{"formula": "fluorinated wurtzite ZnO(10-10), with 11.9 F per nm²", "case": "surface Zn atom (bonded to H, 2 F and 2 O; 0.9 Å below the adsorbate-free surface's top heavy atom) beside reacted B2H6 (rearranged), coverage 0.75 per nm²", "xc": "PBEsol ΔSCF on r2SCAN+rVV10 geometries", "remark": "its lab check passed, but had no case like this; the surface is metastable, as it has a lower form; its calibration, in a metal, may not carry over; other products may be lower", "core-level Zn 2p3/2 binding energy (from the vacuum level of the adsorbate-free surface, calibrated to one measured line) [eV]": 1028.29}